DFT results

Within DFT-PBEsol, CsRbTlInO4 in P2/m is found to have a volume of 16.6 A^3/atom. Within DFT-r2SCAN, rhombohedral TiSiC2 in R3m (+1% (0001) biaxial strain) is found to have an energy relative to the unstrained structure of 3.016 meV atom⁻¹ and an average in-plane stress (tensile positive) of 4.058 GPa. corundum-type In2S3 ((10-10) plane strained biaxially by +1%, remaining dimensions unchanged) was studied in DFT-PBEsol, where its lowest zone-centre optic mode frequency (negative when imaginary) equals 61.31 cm-1. orthorhombic TaTiSi4 in Amm2 was studied in DFT-r2SCAN, where its theoretical band gap equals 0.00 eV. Within MS-PBEl, rhombohedral CoIr3Sb4Se4 in R3 is found to have a theoretical Eg^dir of 1.248 eV. orthorhombic Rb2Au2SeS3 in Amm2 was studied in WC (remark: doubtful), where its mh* (harmonic average over directions) equals 6.022 mₑ. Within DFT (LDA), Pb2Sn2TeSSe2 in Pm (remark: doubtful: it includes the strain energy of another functional's geometry) is found to have a formation energy referenced to the P21/m phases of PbSnSSe and PbSnTeSe of 24.76 meV atom⁻¹. Within DFT-PBEsol, trigonal CaCr2As2 in P-3m1 (remark: not the ground state) is found to have an elastic modulus C13 of 39.66 GPa, an elastic modulus C33 of 108.3 GPa, an elastic modulus C44 of 47.28 GPa, a highest spin magnetic moment among all atomic sites of 3.075 Bohr magnetons, a Poisson's ratio νH in the Hill approximation of 0.250 and a polycrystalline P-wave velocity of 4.587 km s⁻¹.